crystal & system & functional & remark & electric quadrupole coupling constant C_Q of the ²H nucleus [MHz] & electric field gradient asymmetry parameter \\
\hline
glassy InGaZnO$_{4}$ & H atom (neighbours Zn at 1.87 Å (which has 3 O), In at 1.87 Å (4 O); nearest O at 2.81 and 2.85 Å) at an O vacancy holding one H (charge +1; as H on metal; the missing O was bonded to 2 In and 2 Zn; nearest metals Zn at 1.9 Å, In at 2.0 Å, In at 2.4 Å, Zn at 2.5 Å and Zn at 3.8 Å) & r²SCAN & such values missed their lab check, which had only other elements; a learned potential made the glass & 0.058 & 0.08 \\